First-principles data

Within r2SCAN, a 2D sheet of ordered GeI₁.₂₅Br₀.₇₅ (remark: doubtful: it includes the strain energy of another functional's geometry) is found to have a ΔE_mix vs. isostructural 2D GeI₂ and 2D GeBr₂ of 3.741 meV/atom.

A 2D sheet of ordered GeI₀.₅Br₁.₅ was studied in PBE (remark: doubtful: it includes the strain energy of another functional's geometry), where its ΔE_mix vs. isostructural 2D GeI₂ and 2D GeBr₂ equals 2.721 meV/atom.